| compound | space group | case | theory | result |
|---|---|---|---|---|
| Si5C | P3m1 | cell parameters taken from Ge5C | SCAN | density of states within about 0.2 eV of the Fermi level 0.044 states/eV per atom |
| Mn3Ru3AsP2 | P-6 | - | PET-OMat-S (machine-learned potential) | lowest optical phonon at the zone centre (negative if imaginary) 110.4 cm⁻¹ |